Computed values

Formula; Space group; Case; Functional; Remark; Result; experiment
ordered InP0.5As0.5; P3m1, No. 156; In_As[0] center, 36-site supercell; DFT-PBEsol; -; DOS near E_F (about ±0.4 eV) 0.351 states/eV per atom; -
PtNb2S4Se2; C2/m; -; r2SCAN+D3(BJ); -; "a 12.17 Å; b lattice parameter 3.307 Å; cell length c 9.932 Å; crystal density 6.115 g/cc; average distance from each atom to its closest neighbor 2.424 Å; ∠(a, c) of the conventional cell 115.0 degrees"; -
Co2PdAu5Ni6; C2; -; DFT-r2SCAN; doubtful: it includes the strain energy of another functional's geometry; ΔH_f 0.12 eV atom⁻¹; -
MgSiO3 post-perovskite; Cmcm; B substituting for Si, 1 in 12; DFT-HSE06; -; "theoretical widest gap in the density of states around E_F 5.007 eV; theoretical highest occupied to lowest unoccupied eigenvalue gap 1.612 eV; total spin magnetic moment of the cell 1 μB; max. atomic spin moment m_s 0.582 μB"; undoped MgSiO3 (enstatite, Pbca): band gap 8.8 eV (300 K, normal-incidence specular reflectance)
BaAg2SiSe2Te2; Fmm2; -; PBEsol+SOC; doubtful: it includes the strain energy of another functional's geometry; ΔH_f -0.60 eV atom⁻¹; -
LaYNi4Sn2; P-6m2, No. 187; Cu_Ni center (next to 1 La, 4 Ni, 3 Sn and 3 Y), 1 out of 16; DFT-r2SCAN; -; substitutional energy 0.14 eV; -
CaRhSiN; P4/nmm, No. 129; -; DFT-HSE06; -; DOS near E_F (about ±0.4 eV) 0.137 states/eV per atom; -
AgCuAu2Sn2(001) slab; Immm, No. 71; film 20.3 angstroms in thickness; DFT-r2SCAN; -; WF 4.64 eV; -